Simulation summary

DFT (r2SCAN) run on Ho3Mg3PtIn2 (space group P-62m) finished: heat of formation = -0.7 eV per atom
DFT (r2SCAN) run on chromium antimonate (space group I41md) finished: site magnetic moment (max.) = 2.38 μB, μ_0M = 0.00 T, lowest energy among non-FM spin configurations, referenced to FM = -14 meV per magnetic atom